formula & functional & shortest bond from adsorbate Al to surface Ir [Å] & shortest bond from adsorbate Al to surface Al [Å] & Al-I bond length within the adsorbate [Å] \\
\hline
AlI adsorbed on Al/Ir-terminated IrAl(110) & rev-vdW-DF2 & 2.45 & 2.89 & 2.48 \\